Task: estimate the DFT (LDA) result for zinc blende ZnO with S on 8.33% of the anion sites (unstrained Zn₄₈O₄₄S₄ supercell) (remark: not checked against measurements).
Answer: a-axis lattice constant 4.553 angstrom